First-principles data

Crystal, Symmetry, Case, Theory, Remark, Result
Hf2Se3S, P-3m1, -, r2SCAN+rVV10, -, rms atomic displacement of hafnium per Cartesian direction at 298 K 0.095 Å; rms atomic displacement of selenium per Cartesian direction at 298 K 0.091 Å; rms atomic displacement of sulfur per Cartesian direction at 298 K 0.092 Å
Rb3InOS2, C2/m, -, r2SCAN+rVV10, -, high-frequency edge of the phonon DOS 498 1/cm; frequency of the uppermost LO branch as q → 0 498 1/cm
tetragonal LaYSb₂O₈, I4̄, -, r²SCAN, -, highest longitudinal piezoelectric constant e 0.14 C/m2; largest longitudinal piezoelectric modulus d 1.7 pC/N; max. piezo charge constant d (shear mode) 3.4 pC/N; magnitude of the hydrostatic piezoelectric strain constant 0.0 pC/N; largest longitudinal open-circuit electric field per unit uniaxial stress 9.7 mV m/N; largest squared thickness coupling factor 0.1 %
monoclinic cuprous oxide, P2₁/m, CB electrons, r2SCAN with spin–orbit coupling, "The undoped crystal's own electrons and holes change the coefficient by 10 μV/K or more up to 10¹⁹ per cm³ at 300 K, up to 10¹⁹ at 600 K and up to 10²⁰ at 900 K, and the second set's often at heavier doping and lower temperature too. Those values, of which some even have their sign reversed, hang on the overlap, and on giving electrons and holes the same relaxation time. r2SCAN can close a real gap. HSE06 gives these bands a gap of 0.35 eV", Seebeck coefficient S at T = 300 K and doping concentration 1e+18 cm⁻³ 1 μV K⁻¹; Seebeck coefficient S at T = 300 K and doping concentration 1e+19 cm⁻³ -1 μV K⁻¹; Seebeck coefficient S at T = 300 K and doping concentration 1e+20 cm⁻³ -20 μV K⁻¹